DFT results

1. indium aluminum gallium sulfide In2AlGaS6 in R3, #146: PBEsol m$_{h}$* (harmonic average over directions) 0.627 m_e, mixing enthalpy with respect to R3c InGaS$_{3}$ and R3c InAlS$_{3}$ 1.811 meV per atom
2. Zn$_{2}$Cd$_{3}$MgO$_{6}$ in P3m1: PBE+D3(BJ) (remark: doubtful) m$_{h}$* (harmonic average over directions) 1.059 m_e
3. potassium rubidium tantalum oxide K3RbTa4O12 in C2, #5: PBEsol (remark: doubtful) m$_{h}$* (harmonic average over directions) 5.573 m_e
4. PbBa$_{2}$As$_{2}$O$_{8}$ in P1: PBEsol (remark: doubtful) m$_{h}$* (harmonic average over directions) 1.962 m_e
5. ordered Cd$_{0.25}$Mg$_{0.75}$Te in Pm: LDA m$_{h}$* (harmonic average over directions) 0.372 m_e
6. SnTlCsCl$_{6}$ in F$\bar{4}$3m: LDA (remark: doubtful) m$_{h}$* (harmonic average over directions) 1.202 m_e
7. Ba4SnPbO8 in Cmmm: r2SCAN+D3(BJ) (remark: doubtful) m$_{h}$* (harmonic average over directions) 1.846 m_e
8. 1T-HfS$_{2}$, sheet, 3-layer slab: LDA m$_{h}$* (harmonic average over directions) 0.245 m_e
9. Mg$_{2}$Ge$_{3}$O$_{8}$ in C2/m: r2SCAN (remark: doubtful) m$_{h}$* (harmonic average over directions) 2.558 m_e
10. Sr$_{2}$BaNa$_{3}$P$_{3}$ in Amm2: PBE+D3 m$_{h}$* (harmonic average over directions) 0.294 m_e, mixing enthalpy with respect to P$\bar{6}$2m NaSrP and P$\bar{6}$2m NaBaP 2.327 meV per atom
11. TiBr$_{4}$ in C2/c: r2SCAN+D3(BJ) m$_{h}$* (harmonic average over directions) 0.995 m_e
12. Al$_{4}$P$_{2}$AsSb in R3m: LDA (remark: doubtful: the gap is so narrow that the bands may be inverted) m$_{h}$* (harmonic average over directions) 0.258 m_e